DFT results

When a (110) film of PdNi4 (about 8 Å thick ({210} on the underlying cubic axes), with Fe for the outermost Ni) is calculated with PBEsol, the E_vac − EF is 4.0 eV.
We ran r²SCAN on the (1 0 0) facet of Na5HCl4 (space group I4/mmm, No. 139) (5.9 Å film) and found that its electron affinity is 1.4 eV.
When the (1 1 0) facet of Mg4CuO5 (magnesium copper oxide) (space group I4/mmm, No. 139) (8.4 Å film) is calculated with HSEsol, the highest spin moment of any atom is 0.756 μ_B.
When Rh2Pd13 (space group P-1) is calculated with HISS, the net magnetic moment μ is 0.6 μB/atom.